Calculated properties

## Ni₂WAl (P1̄)
r2SCAN meta-GGA results
remark: the magnetic order is undecided
maximum magnetic moment on an individual atom: 0.35 μ_B
saturation magnetisation μ_0M_s: 0.04 T
magnitude of the spin polarization at the Fermi level: 16 %
energy of the lowest non-ferromagnetic order relative to the ferromagnetic state: 0.0 meV per magnetic atom